{"compound": "Cs2TcCl2F4", "space_group": "C2/m", "method": "r2SCAN+rVV10 shifted to the HSE06 gap", "direct absorption onset at α = 1 μm⁻¹ [eV]": 3.93, "calculated E_onset − Eg [eV]": 0.01, "direct absorption onset at α = 10 μm⁻¹ [eV]": 5.51, "absorption coefficient at 589 nm from direct transitions [per μm]": 0.00, "limiting efficiency of a 0.5-micrometre-thick solar cell based on the direct absorption spectrum [%]": 0.0}